LaNiSi2 [Cmcm], relaxed using the r2SCAN functional, c the shortest axis and b the longest
functional: r2SCAN
Sharvin conductance per unit area through the (001) plane: 0.595 ×10¹⁵ S/m²
Sharvin conductance per unit area through the (100) plane: 0.502 ×10¹⁵ S/m²
Sharvin conductance per unit area through the (010) plane: 0.364 ×10¹⁵ S/m²
Sharvin conductance per unit area through the (110) plane: 0.499 ×10¹⁵ S/m²
Sharvin conductance per unit area through the (101) plane: 0.537 ×10¹⁵ S/m²
Sharvin conductance per unit area through the (011) plane: 0.585 ×10¹⁵ S/m²

Rh [Fm-3m], free-standing 0.76 nm thick (100) film, 4 atomic layers
functional: PBEsol on rescaled r²SCAN geometries
remark: this method missed its lab check on elements' work functions
WF: 5.26 eV

elementary step cyclo[C(CH2)CHCHCHCH]* → cyclo[C(CH)CHCHCHCH]* + H* on the Ir(211) surface
functional: r²SCAN+rVV10//rev-vdW-DF2
remark: not checked against measurements
reaction energy with each species adsorbed separately: 0.05 eV

AuCu3-type YIn3 [Pm-3m]
functional: PBEsol + Boltzmann transport
remark: the same calculation in r2SCAN missed its lab check
phonon-limited electrical resistivity at 295 K: 12.6 μΩ cm
phonon-limited electrical resistivity at 373 K: 15.8 μΩ cm
phonon-limited electrical resistivity at 673 K: 27.9 μΩ cm